{"compound": "monoclinic zirconium(IV) oxide", "system": "F–F complex (F_O–F_O), charge +1, spin 1/2, on the O site with 3 Zr at a mean 2.09 Å and the O site with 3 Zr at a mean 2.09 Å, about C1 symmetry, nucleus: Zr with 7 O at 2.07 to 2.30 Å, 3.33 Å from the atom with the most spin", "method": "r2SCAN on HSE06 geometries", "remark": "not checked against measurements", "quadrupole coupling eQVzz/h of ⁹¹Zr [MHz]": -21.0}